{"compound": "elementary step *CH3Cl → *CH3 + *Cl over Sc/Si-terminated ScSi(010) (lattice parameters ordered c < a < b)", "method": "RPBE//rev-vdW-DF2", "remark": "the program warned about an electronic state", "reaction barrier measured from the adsorbed reactant [eV]": 0.23}
{"compound": "P21/c phase of ZrO2", "system": "pinned to the (111) surface mesh of the polar phase at -1% biaxial strain, own lowest-energy film orientation", "method": "LDA", "remark": "not checked against measurements; the monoclinic phase is strongly distorted", "theoretical Eg [eV]": 4.1}
{"compound": "P21/c ZrO2 co-doped with 3.12% Y and 3.12% Ga on the cation sublattice, charge-compensated by vacancies on 1.56% of O sites", "system": "stress-free, Zr30YGaO63 SQS supercell, one configuration", "method": "LDA", "remark": "not checked against measurements", "theoretical Eg (counting any defect levels) [eV]": 3.6}
{"compound": "gas-phase ion-pair formation e⁻ + Zr(SiH3)(OMe)3 → Zr(OMe)3⁺ + SiH3⁻ + e⁻", "method": "r²SCAN-D4//ωB97X-D3(BJ)", "remark": "not checked against measurements", "thermodynamic energy threshold E_thr at 0 K [eV]": 7.08}
{"compound": "amorphous In-Ga-Zn-O (In:Ga:Zn = 1:3:2)", "system": "Ga atom (neighbours O at 1.80, 1.84 and 1.84 Å; nearest metal Ga at 3.01 Å; 1.86 Å from the defect) with the most spin in its sphere at an O vacancy (charge +1; the missing O was bonded to 1 In and 2 Ga; nearest metals Ga at 1.8 Å, Ga at 1.9 Å, In at 2.7 Å, Zn at 3.4 Å and In at 3.5 Å)", "method": "HSE06 on r²SCAN geometries", "remark": "not checked against measurements; a learned potential made the glass; this method's Ga and In couplings were 30 to 70% too small in two measured radicals; the isotropic part lacks core polarization; this form is never the stable one in HSE06", "⁶⁹Ga Fermi-contact hyperfine constant [MHz]": 824, "⁶⁹Ga principal HFCC (smallest in magnitude) [MHz]": 771, "principal ⁶⁹Ga HFCC (middle in magnitude) [MHz]": 772, "largest-magnitude ⁶⁹Ga A-tensor principal component [MHz]": 930}
{"compound": "gas-phase ligand exchange via proton transfer WCl5 + (CH3)2NNH2 → W(CH3N(CH3)NH)Cl4 + HCl", "method": "ωB97X-D3(BJ)", "new W–N bond length in the first product [Å]": 1.88, "MBO(W–N) for the new bond in the first product": 1.70, "W Hirshfeld charge (first product) [e]": 0.51, "H–Cl internuclear separation for the new bond in the second-listed product [Å]": 1.28, "Mayer bond order of the second product's new hydrogen–chlorine bond": 0.99}
{"compound": "AlI adsorbed on Al/Ni-terminated NiAl(110) precovered with 7.5 Cl per nm²", "system": "0.94 nm² cell", "method": "rev-vdW-DF2", "minimum adsorbate–surface Al–Ni distance [Å]": 2.34, "d_min(Al_ads-Al_surf) [Å]": 3.09, "intra-adsorbate Al–I bond length [Å]": 2.52}
{"compound": "heavily doped Ge (Fd-3m) with As substituting for 0.781% of the host atoms (3.4×10²⁰ cm⁻³)", "system": "neutral dopants in a periodic supercell, undoped r2SCAN lattice parameters, without SOC, CBM taken at L", "method": "TASK on r²SCAN geometries", "remark": "the same calculation in HSE06 missed its lab check; the Fermi level is uncertain; the sampled k-points may miss some valleys", "Fermi energy referenced to the VBM [eV]": 1.036, "doping-induced increase in optical bandgap [eV]": 0.350}
{"compound": "gas-phase ligand exchange Cu(iPr-amd) + BH3 → CuH + BH2N(C(CH3)(NCH(CH3)2))(CH(CH3)2)", "system": "iPr-amd: N,N'-diisopropylacetamidinate", "method": "ωB97X-D3(BJ)", "new Cu–H bond length in the first product [Å]": 1.49, "MBO(Cu–H) for the new bond in the first product": 1.02, "Cu Hirshfeld charge (first product) [e]": 0.20, "B–N internuclear separation for the new bond in the second-listed product [Å]": 1.60, "Mayer bond order of the second product's new boron–nitrogen bond": 1.62, "Hirshfeld partial charge q(B) in the second product [e]": 0.02}
{"compound": "the aqueous cleavage of the Zr-O bond of Zr(OH)3-OZr(OH)3 (a cluster model of ZrO2) by two HF", "system": "3 further explicit waters, etchant at 1 mol/L, its parts already together, a path on which the metal first binds the new group", "method": "ωB97M-V/SMD//B3LYP-D4", "remark": "this method missed its lab check; the metal has fewer neighbors than in many solids, so may react far more easily than its film; the metal may hold too few waters; ωB97M-V's barriers on metals are below measured ones; forms with a further bridge, which can be much lower, were left out", "gas-phase electronic contribution to the activation free energy at 25 °C [kJ mol⁻¹]": 72.4, "continuum solvation contribution to ΔG‡ at 25 °C [kJ mol⁻¹]": -10.1, "ΔZPE term of the free-energy barrier ΔG‡ at 25 °C [kJ mol⁻¹]": -9.7, "ΔH_therm contribution to ΔG‡(25 °C) [kJ mol⁻¹]": -3.8, "contribution of the entropy of activation to ΔG‡ at 25 °C (−TΔS‡) [kJ mol⁻¹]": 7.6}
{"compound": "free-standing Hf0.5Zr0.5O2 slab (parent phase: tetragonal P42/nmc, orientation: (110), cation layers: 6)", "system": "indexed on a 3.6 × 3.6 × 5.2 Å cell, Hf and Zr in alternate planes, with 1 × (3 O replaced by 2 N) on each face per 26 Å² cell", "method": "r²SCAN on r²SCAN+rVV10 geometries", "remark": "not checked against measurements", "ΔE_bulk of the parent phase relative to the m-phase (P21/c) [meV per cation]": 114.1}
{"compound": "Pca2₁ Hf0.5Zr0.5O2 with 6.25% V on cation sites and 3.12% N on anion sites", "system": "stress-free cell, one SQS of composition Hf15Zr15V2O62N2, uniform +P to -P reversal, polar ↔ spacer layers", "method": "r²SCAN+rVV10", "remark": "not checked against measurements; another path to the same state is lower", "polarization switching barrier [meV per formula unit]": 68.8}